Computed values

OH-terminated amorphous SiO2 (4.1 OH nm⁻²), reaction O-H* + Ru(EtCp)2 → O-Ru(EtCp)* + EtCpH (Ru(EtCp)2 = bis(ethylcyclopentadienyl)ruthenium) at a full inhibitor layer of trimethoxy(propyl)silane (bound by Si(nPr)(OMe)3 + H* → SiC5H13O2* + CH4O; 2.8 per nm²), less one molecule per cell,, 10 Pa gas pressure, 1.45 nm² cell / transition-state theory on rev-vdW-DF2//r2SCAN+rVV10 (remark: not checked against measurements; one patch of a glass that a learned potential made; the slab has a lower form; with estimated vibrations) / log10(k_des/s⁻¹) of the gaseous product at 250 °C 8.8
amorphous HfO2 with 6.7 OH per nm² plus the O-MoO2Br* groups left by O-H* + MoO2Br2 → O-MoO2Br* + HBr, reaction MoO2Br* + H2 → MoHO2* + HBr, 10 Pa gas pressure, 1.19 nm² cell / transition-state theory on r2SCAN+rVV10 (remark: not checked against measurements; one patch of a glass that a learned potential made) / log10(k_des/s⁻¹) of the gaseous product at 250 °C 11.3 / lg of the reactive collision probability at the surface at 250 °C -14.2
bare (100) face of TiN, reaction C2H5* → C2H4 + H* at a full inhibitor layer of iodoethane (bound by EtI → C2H5* + I*; 1.7 per nm²), slab cell with a surface area of 1.78 nm² / transition-state theory on r2SCAN+rVV10 (remark: this method missed its lab check on layers' densities and losses) / log10(k_des/s⁻¹) of the gaseous product at 250 °C 8.9
amorphous Al2O3 with 7.2 OH per nm², reaction C11H19O2* + H2 → Hthd + H* at a full inhibitor layer of 2,2,6,6-tetramethyl-3,5-heptanedione (enol) (bound by Hthd + OH* → C11H19O2* + H2O; 1.8 per nm²), 1.11 nm² cell, gas at 10 Pa / transition-state theory on ωB97M-V//r2SCAN+rVV10 (remark: r2SCAN+rVV10 missed its lab check on layers' densities and losses; one patch of a glass that a learned potential made; the slab has a lower form) / log10(k_des/s⁻¹) of the gaseous product at 250 °C 11.7